r2SCAN+rVV10 predicts that a surface Hf atom (bonded to 6 O, and to O of the adsorbate; 1.3 Å below the adsorbate-free surface's top heavy atom) beside intact adsorbed CF3COOH on clean (-111) face of HfO₂ in the monoclinic phase (adsorbate coverage of 0.76 per nm²) (remark: at best metastable, as a reacted form is lower; a bond of the surface opens) has a minimum bond distance r_min(Hf–O) of 2.02 Å, a d_max(Hf–O) of 2.19 Å and a Hf–O bond length to the adsorbate of 2.24 Å. TASK on r2SCAN+rVV10 geometries gives 2H-stacked WS₂ (P63/mmc) in which vanadium substitutes for 3.12% of the tungsten atoms (impurity density 5.7×10²⁰ cm⁻³) (bulk layered structure, periodically repeated neutral impurities, r2SCAN+rVV10 lattice of the pure host, spin-orbit coupling not included) (remark: not checked against measurements) a change in VBM energy due to doping, with the host atom cores as reference of 0.081 eV, a fraction of spectral weight preserved at the valence band edge of 97 %, a V share of the VB edge of 6.7 %, a ΔEC on doping (host-core aligned) of 0.027 eV, a retained spectral weight at the conduction band minimum (CBM) of 98 % and a CBM weight on V of 4.7 %. RPBE//rev-vdW-DF2 predicts that PF2 adsorbed on Al/Ru-terminated RuAl(110) (remark: the same calculation in rev-vdW-DF2 missed its lab check) has a formation energy taking HF(g), PH₃(g) and H₂(g) as reference states of -2.29 eV. r2SCAN+rVV10//rev-vdW-DF2 predicts that the reaction N2H4* → 2 NH2* on Ir(211) precovered with 1.6 hfac per nm² (1.82 nm² cell, hfac: hexafluoroacetylacetonate) (remark: not checked against measurements) has a reaction energy at infinite separation of the adsorbed species of -1.98 eV. r2SCAN meta-GGA predicts that oxygen interstitial in low-density a-InGaZnO₄ with a density of 4.75 g cm⁻³ (at a site where it rests at charge 0 as a peroxide ion, with O bonded to Ga at 1.90 Å, In at 2.28 Å, and O bonded to Zn at 2.15 Å, In at 2.25 Å, In at 2.26 Å) (remark: a learned potential made the glass; not checked against measurements, and a related check on crystals missed; one site in one model; includes a lasting rearrangement of the glass) has an ε(0/2-) − Ev of 0.29 eV. r2SCAN meta-GGA gives a NH-decorated O vacancy near the interface of HfO₂ on an Si(001) substrate (located 0.3 Å into the amorphous HfO₂ film from interface 1, the upper (001) silicon surface) (remark: one site in one model; the defect moves or rebonds away from this site; a nearby site is lower; not checked against measurements) a passivation energy with atoms taken from or released to N₂ and H₂ molecules, EF at mid-gap of Si (negative exothermic) of -2.73 eV and a passivation reaction energy (negative if exothermic) from NH₃, releasing H₂, Fermi level at mid-gap of Si of -1.74 eV. LAK on r2SCAN geometries gives an In atom (bonded to 5 O; 3.65 Å from the defect) at an O vacancy holding one H (charge +1; as H on metal; the missing O was bonded to 4 Zn; nearest metals Zn at 1.9 Å, Zn at 2.0 Å, Zn at 2.1 Å, Zn at 2.7 Å and Zn at 3.4 Å) in amorphous InZnO_x (In/Zn = 1/3) (remark: such values missed their lab check, which had only other elements; a learned potential made the glass) a QCC C_Q for In-115 of -128 MHz. binary-encounter-Bethe (BEB) theory on G0W0 levels//ωB97X-D3(BJ) predicts that gaseous BCl3(NCMe) (name: (acetonitrile)trichloroboron) (remark: this method missed its lab check) has a maximum of the total ionization cross section σ_ion(E) for electron collisions of 19.1 Å².